Compound, Space group, System, Method, Remark, Result, experimental value
Ta5Nb3Co, #44, -, HSE06, -, formation enthalpy 0.0 eV per atom, -
Nb4V2C3, -, "(10-10) film, about 9 Å thick ({11-20} on the underlying hexagonal axes), with Hf for the outermost Nb", HSE06, -, density of states within about 0.2 eV of the Fermi energy 0.391 states/eV per atom, -
CaMg5Pt6 (010), #65, d_slab = 12.7 Å, PBEsol, -, surface energy γ 1.6 J/m², -
La3Y2Sn3, P63/mcm, "neutral Sn vacancy, 32-atom cell, from the pure elements", r2SCAN, -, E_form 3.4 eV, -
C2HO2, P21/m, "Br substituting for O (site 4 of 4), 1 in 16", HSE06+D3(BJ), -, theoretical widest gap in the density of states around EF 2.185 eV; theoretical energy gap between occupied and unoccupied states 1.908 eV; total spin magnetic moment of the cell 1 μ_B; max. atomic spin moment ms 0.293 μ_B, -
Sn3Ge9Si2, #1, "neutral vacant Ge site (site 2 of 9), 28-atom supercell, referenced to the pure elements", BEEF-vdW, doubtful: it includes the strain energy of another functional's geometry, E_form 1.3 eV, -
MgCd8, #139, -, HISS, -, theoretical band gap 0.0 eV, -
Ta5GaB2, Fmmm, "neutral Ga-on-Ta antisite (3-fold site), 32-atom cell", vdW-DF-cx, -, density of states within about 0.4 eV of the Fermi energy 0.484 states/eV per atom, -
Ca2Pt3PdAl4, P-4m2, "Ir substituting for Pt (4-fold site), 1 in 12", SevenNet-0 (machine-learned potential), doubtful: it relaxed to a cell whose proportions differ from the given one's by over 8%, substitutional energy 0.7 eV, -
cubic SnO2, #205, "Li replacing Sn, substituted fraction x = 1/16", PBEsol, -, total spin magnetic moment of the cell 3 μ_B; max. atomic spin moment ms 0.313 μ_B, -
Fe, #225, -, r2SCAN, -, length of lattice vector a 10.23 Å, "a = 3.59 Å (γ, fcc)"
ordered In0.25Al0.75P, #8, "neutral vacant In site, 48-site supercell", r2SCANh, -, max. atomic spin moment ms 0.311 μ_B, -
L21 MnCo2Al, -, -, PBEsol+DMFT, -, long-time d-shell moment in the paramagnet (maximum over sites) 3.237 μ_B; largest instantaneous d-shell magnetic moment 3.460 μ_B, -
MgLa2SiO6, #148, "Cu replacing Mg, substituted fraction x = 1/7", MS1, -, total spin magnetic moment of the cell 1 μ_B; max. atomic spin moment ms 0.699 μ_B, -
Cu2GeTe3, #8, "Be replacing Ge, substituted fraction x = 1/5", r2SCAN, -, substitutional energy -0.7 eV, -
WSb2S (010), #12, d_slab = 4.8 Å, HSE06, -, electron affinity χ 3.6 eV, -
Tl5BiTe4, C2/m, -, HISS, -, theoretical Eg (direct) 0.933 eV; hole conductivity effective mass (directional harmonic mean) 0.250 m0, -
In4Sn4BiSb3, #215, -, r2SCAN, -, theoretical band gap 0.0 eV, -
MoPt2, #63, "Pb replacing Mo, substituted fraction x = 1/12", PET-MAD-S 1.6 (machine-learned potential), -, substitutional energy 1.9 eV, -
CoPdHf3Si4, #8, -, PBEsol, -, density of states within about 0.4 eV of the Fermi energy 0.471 states/eV per atom; excess enthalpy over a mechanical mixture of C2/m Co2Hf3Si4 and C2/m Pd2Hf3Si4 18.18 meV/atom, -
AgZn2GaO4, #121, "neutral antisite Ga on the Ag sublattice, 32-atom supercell, referenced to the pure elements", r2SCAN+SOC, doubtful: it includes the strain energy of another functional's geometry, E_form -0.5 eV, -
In2Ga2Se3S, #42, -, SCAN+rVV10, doubtful: it includes the strain energy of another functional's geometry, excess enthalpy over a mechanical mixture of I4/mcm InGaSe2 and I4/mcm InGaS2 3.260 meV/atom, -
BaGa4O7, #15, -, r2SCAN, -, formation enthalpy -2.3 eV per atom, -
BN, #187, -, r2SCAN+rVV10, doubtful, lattice constant c 6.507 Å, "a = 2.504, c = 6.661 Å (α, hexagonal)"
K4CdBr6, R-3c, "neutral Cu interstitial, 44-atom cell", r2SCAN, -, largest atomic shift in the host crystal 0.770 Å, -
Ir2RhGa6, #164, -, r2SCAN, -, length of lattice vector a 4.152 Å; lattice constant c 10.14 Å, -
Cd5ZnS2Te4, Pm, "neutral Zn interstitial, 24-atom cell", MS1, "doubtful: the k-points may have missed a band edge, or a crossing of bands", theoretical energy gap between occupied and unoccupied states 0.337 eV, -
SrInSn4 (010), #71, d_slab = 14.0 Å, rVV10, -, density of states within about 0.2 eV of the Fermi energy 0.473 states/eV per atom, -
Sc3RuCoGa4, #143, "neutral vacant Sc site, 27-atom supercell, referenced to the pure elements", PBEsol, -, E_form 3.3 eV, -
Co2NiCu, #119, -, HSE06, -, density of states within about 0.2 eV of the Fermi energy 0.194 states/eV per atom; degree of spin polarisation around EF 7.63 %; max. atomic spin moment ms 2.096 μ_B, -
La4Cu2O, #139, "F replacing O, substituted fraction x = 1/5", r2SCAN, -, length of lattice vector a 5.003 Å; lattice constant c 14.38 Å; mean dopant-site bond length (CN = 6) 2.663 Å; change in cell volume per atom 0.573 %, -
Sc5Co2 (001), #15, d_slab = 9.5 Å, PBEsol, -, density of states within about 0.2 eV of the Fermi energy 1.078 states/eV per atom, -